DFT results

Within r2SCAN+rVV10, In36FeTe18Se17 (space group No. 156) is found to have a magnetic moment per atom of 0.00 Bohr magnetons per atom. Pt2Ta (space group No. 63) was studied in r2SCAN, where its magnetic moment per atom equals 0.00 Bohr magnetons per atom. Within r2SCAN, CuRu15B24 (space group No. 156) is found to have a magnetic moment per atom of 0.00 Bohr magnetons per atom. TiGaLaCaO6 (space group No. 7) was studied in r2SCAN+U, where its magnetic moment per atom equals 0.00 Bohr magnetons per atom. Within r2SCAN, RhNi2B (space group No. 63) (remark: the magnetic order is undecided) is found to have a magnetic moment per atom of 0.14 Bohr magnetons per atom. Within r2SCAN, Ir2ThO6 (space group No. 162) (remark: the magnetic order is undecided) is found to have a magnetic moment per atom of 0.22 Bohr magnetons per atom. Within optB86b-vdW, calcium selenate (space group No. 88) is found to have a magnetic moment per atom of 0.00 Bohr magnetons per atom. Within r2SCAN+rVV10, dilithium acetylide (space group No. 71) is found to have a magnetic moment per atom of 0.00 Bohr magnetons per atom. tetragonal Nb4N3 was studied in PBEsol, where its magnetic moment per atom equals 0.00 Bohr magnetons per atom. Within r2SCAN+rVV10, W17SnSe36 (space group No. 187) (remark: the magnetic order is undecided) is found to have a magnetic moment per atom of 0.04 Bohr magnetons per atom. Within r2SCAN, Sr3GaGe3 (space group Imm2) is found to have a magnetic moment per atom of 0.00 Bohr magnetons per atom. Ga3CuZr2 (space group No. 8) was studied in r2SCAN, where its magnetic moment per atom equals 0.00 Bohr magnetons per atom.